First-principles data

ScGeTe$_3$ (space group P$\bar{3}$1m) / GW (G₀W₀@r²SCAN) / theoretical minimum vertical band gap 1.828 eV
CdCN2 (space group R-3m) / r2SCAN (remark: doubtful: two programs disagree under PBEsol) / κ$_L$ perpendicular to c at room temperature 6.263 W/(m·K) / c-axis phonon thermal conductivity κ$_{ph}$ at room temperature 9.655 W/(m·K)
V4CrFe3 (space group C2) / PBEsol / bulk elastic modulus 250 GPa
yttrium platinum borocarbide (YPt$_2$B$_2$C) (space group I4/mmm) / r²SCAN-L / electronic DOS in a window of about ±0.2 eV centered on the Fermi energy 0.352 states/eV per atom
CrAu$_3$ (space group Pm$\bar{3}$m) / r2SCAN / electronic DOS in a window of about ±0.4 eV centered on the Fermi energy 0.374 states/eV per atom / spin polarization ratio near the Fermi energy 7.21 % / highest phonon frequency at q = 0 for the cell used in the calculation 182.0 cm^-1 / highest spin moment of any atom 4.078 μ_B
ordered Mg$_{0.2}$Hg$_{0.8}$S$_{0.2}$Te$_{0.8}$ (space group Imm2) / SOGGA / V/N 31.6 Å³/atom
Ge$_2$HfO$_4$ (space group P4$_2$/mbc) / r²SCAN+rVV10 (remark: doubtful) / direction-averaged hole mass m$_h$ (harmonic mean) 1.767 m₀
Ge4S7O (space group P1) / r2SCAN (remark: without LO-TO splitting) / highest-frequency Γ mode without LO–TO splitting 789 cm^-1